First-principles data

Crystal & Space group & Case & Theory & Remark & Calculated energy gap [eV] \\
\hline
CsHgTlCl6 (cesium mercury thallium chloride) & P312 & uniaxially strained by +3% along [11-20], zero transverse strain & HSEsol & - & 3.20 \\
FeMnPt4Ni4 intermetallic & P4mm & - & r²SCAN+rVV10 & not the ground state & 0.00 \\
Sc4SiTe3 & Pm-3m & - & HSE06 & - & 0.00 \\
AsCs2F6Rb & Fm-3m & +2.4% (110) biaxial strain, out-of-plane dimension fixed & r²SCAN & - & 4.84 \\